Compound & Symmetry & Functional & Remark & ΔE$_{mix}$ vs. Pm$\bar{3}$m K$_{3}$AuO and Pm$\bar{3}$m Na$_{3}$AuO [meV atom⁻¹] \\
\hline
KNa5Au2O2 & I4/mmm & MACE-MPA-0 (machine-learned potential) & doubtful: the cell and its end members may not have kept one structure & 8.887 \\